DFT results

Crystal; Symmetry; System; Functional; Remark; Result
Ta–Pb pair (neutral atoms, isolated); -; lowest-energy spin-unrestricted solution found; scalar-relativistic r2SCAN; -; "number of excess majority-spin electrons at a distance of 1 Å 1; number of excess majority-spin electrons at a distance of 1.1 Å 1; number of excess majority-spin electrons at a distance of 1.2 Å 3; number of excess majority-spin electrons at a distance of 1.3 Å 3; number of excess majority-spin electrons at a distance of 1.4 Å 3; number of excess majority-spin electrons at a distance of 1.5 Å 3"
HZO; Pc; Ga_Hf–W_Hf, polar orthorhombic phase, Hf and Zr in alternate (001) planes, charge -1, spin 1, about C1 symmetry, nucleus: Hf with 7 O at 2.04 to 2.26 Å, 3.53 Å from the atom with the most spin; PBEsol on HSE06 geometries; "hardly checked against measurements for such a metal; the isotropic part lacks core polarization"; "¹⁷⁷Hf isotropic hyperfine parameter a_iso 4.71 MHz; dipolar ¹⁷⁷Hf hyperfine coupling constant T (A∥ = a_iso + 2T) 0.30 MHz"